Simulation summary

[PET-OMAD-S (machine-learned potential)] CGeSi4 (P3m1): GH = 57.63 GPa, Young's modulus (Voigt–Reuss–Hill average) = 144.9 GPa, elastic modulus C11 = 170.1 GPa, elastic modulus C12 = 53.43 GPa, elastic modulus C13 = 55.46 GPa, elastic modulus C33 = 233.6 GPa
[SevenNet-0 (machine-learned potential)] Al3BSbAs3 (Amm2): GH = 30.25 GPa, Young's modulus (Voigt–Reuss–Hill average) = 79.22 GPa, largest normal-mode wavenumber at the simulation cell's Brillouin-zone center = 523.3 cm-1, mixing energy relative to Al3BSb4 and Al3BAs4 in the Amm2 structure = -44.22 meV/atom, Voigt-Reuss-Hill Poisson ratio ν_VRH = 0.309, Vickers hardness HV from an empirical formula = 4.568 GPa
[MACE-MPA-0 (machine-learned potential)] TiNbWRu (Pmmm): GH = 100.7 GPa, Young's modulus (Voigt–Reuss–Hill average) = 263.5 GPa, Voigt-Reuss-Hill Poisson ratio ν_VRH = 0.308, isotropic aggregate VP = 5.721 km s⁻¹, transverse sound velocity vt of the polycrystalline aggregate = 3.011 km s⁻¹, θD from elastic constants = 398.5 K
[EAM (force field)] AgCu2Al (I4/mmm): GH = 34.37 GPa, Young's modulus (Voigt–Reuss–Hill average) = 94.15 GPa, elastic modulus C11 = 151.5 GPa, elastic modulus C12 = 107.7 GPa, elastic modulus C13 = 107.8 GPa, elastic modulus C33 = 135.8 GPa
[PET-OMat-S+D3(BJ) (machine-learned potential)] Cs2TaSBr5 (I4mm): GH = 6.58 GPa, Young's modulus (Voigt–Reuss–Hill average) = 16.85 GPa, elastic modulus C11 = 26.34 GPa, elastic modulus C12 = 5.05 GPa, elastic modulus C13 = 8.74 GPa, elastic modulus C33 = 17.86 GPa
[PET-OMat-S (machine-learned potential)] Ag2ZnSnSTe3 (Cm): GH = 14.14 GPa, Young's modulus (Voigt–Reuss–Hill average) = 38.05 GPa, Voigt-Reuss-Hill Poisson ratio ν_VRH = 0.345, isotropic aggregate VP = 3.284 km s⁻¹, transverse sound velocity vt of the polycrystalline aggregate = 1.596 km s⁻¹, θD from elastic constants = 171.0 K
[EAM (force field)] Ta2CuAl3 (R-3m) (remark: doubtful: it relaxed to a cell whose proportions differ from the given one's by over 8%): GH = 33.13 GPa, Young's modulus (Voigt–Reuss–Hill average) = 90.77 GPa, elastic modulus C11 = 154.2 GPa, elastic modulus C12 = 91.31 GPa, elastic modulus C13 = 93.57 GPa, elastic modulus C33 = 186.5 GPa
[MACE-MPA-0 (machine-learned potential)] ScHfRuCu (F-43m): GH = 49.61 GPa, Young's modulus (Voigt–Reuss–Hill average) = 132.3 GPa, elastic modulus C11 = 196.5 GPa, elastic modulus C12 = 100.9 GPa, elastic modulus C44 = 50.87 GPa, Voigt-Reuss-Hill Poisson ratio ν_VRH = 0.334
[PET-OMAD-S (machine-learned potential)] Mo3Nb (Cmcm): GH = 80.55 GPa, Young's modulus (Voigt–Reuss–Hill average) = 216.6 GPa, Voigt-Reuss-Hill Poisson ratio ν_VRH = 0.345, isotropic aggregate VP = 5.828 km s⁻¹, transverse sound velocity vt of the polycrystalline aggregate = 2.837 km s⁻¹, θD from elastic constants = 378.2 K
[PET-OMAD-S (machine-learned potential)] MgGeSe2 (P-3m1): GH = 31.65 GPa, Young's modulus (Voigt–Reuss–Hill average) = 80.46 GPa, elastic modulus C11 = 92.55 GPa, elastic modulus C12 = 37.57 GPa, elastic modulus C13 = 39.50 GPa, elastic modulus C33 = 111.5 GPa
[PET-OMAD-S (machine-learned potential)] Ta2WMo (F-43m): GH = 66.49 GPa, Young's modulus (Voigt–Reuss–Hill average) = 181.8 GPa, elastic modulus C11 = 326.3 GPa, elastic modulus C12 = 179.0 GPa, elastic modulus C44 = 62.13 GPa, Voigt-Reuss-Hill Poisson ratio ν_VRH = 0.367
[MACE-MPA-0+D3(BJ) (machine-learned potential)] In2SiGeO7 (P21): GH = 53.12 GPa, Young's modulus (Voigt–Reuss–Hill average) = 139.7 GPa, largest normal-mode wavenumber at the simulation cell's Brillouin-zone center = 1059 cm-1, Voigt-Reuss-Hill Poisson ratio ν_VRH = 0.315, isotropic aggregate VP = 6.093 km s⁻¹, transverse sound velocity vt of the polycrystalline aggregate = 3.169 km s⁻¹